{"compound": "Al7BN8", "space_group": "Cm", "system": "Zr on Al's site, an ordered alloy, on the 4b site with 4 N neighbours at a mean 1.90 Å", "method": "HSE06", "nearest-neighbour Zr–N distance, charge state +1 [Å]": 2.00, "Zr off-site displacement, q = +1 [Å]": 0.10, "nearest-neighbour Zr–N distance, charge state 0 [Å]": 2.05, "Zr off-site displacement, q = 0 [Å]": 0.13, "nearest-neighbour Zr–N distance, charge state -1 [Å]": 2.08, "Zr off-site displacement, q = -1 [Å]": 0.16}
{"compound": "hexagonal boron nitride", "system": "Zr_{B}", "method": "HSE06", "nearest-neighbour Zr–N distance, charge state +1 [Å]": 1.94, "Zr off-site displacement, q = +1 [Å]": 1.07, "nearest-neighbour Zr–N distance, charge state 0 [Å]": 1.99, "Zr off-site displacement, q = 0 [Å]": 1.17, "nearest-neighbour Zr–N distance, charge state -1 [Å]": 2.04, "Zr off-site displacement, q = -1 [Å]": 1.23}
{"compound": "ordered Sc0.125Al0.875N", "space_group": "Cm", "system": "Zr_{Al}, atomically ordered alloy, substitution at the 2a Wyckoff site, 4 neighbouring N atoms, average site–N distance 1.91 Å", "method": "HSE06", "nearest-neighbour Zr–N distance, charge state +1 [Å]": 2.01, "Zr off-site displacement, q = +1 [Å]": 0.10, "nearest-neighbour Zr–N distance, charge state 0 [Å]": 2.05, "Zr off-site displacement, q = 0 [Å]": 0.15, "nearest-neighbour Zr–N distance, charge state -1 [Å]": 2.06, "Zr off-site displacement, q = -1 [Å]": 0.20}